[r2SCAN+rVV10] cubic BeCd3Te4 (P-43m): energy offset between the first and second valence bands = 0.00 eV
[r²SCAN] La2Pd3Cu (Pmm2): elastic constant C11 = 95.4 GPa, elastic constant C12 = 57.9 GPa, elastic constant C13 = 56.4 GPa, elastic constant C22 = 135 GPa, elastic constant C23 = 114 GPa, elastic constant C33 = 134 GPa
[r2SCAN+U] rhombohedral NiCr3O6H6Cl2 (R-3m): site-resolved magnetic moment (Ni) = -1.69 Bohr magnetons, site-resolved magnetic moment (Cr) = 3.15 Bohr magnetons, site-resolved magnetic moment (Cl) = 0.05 Bohr magnetons
[r²SCAN] monoclinic TaScSr2O6 (C2/m): ρ_calc = 6.30 g cm⁻³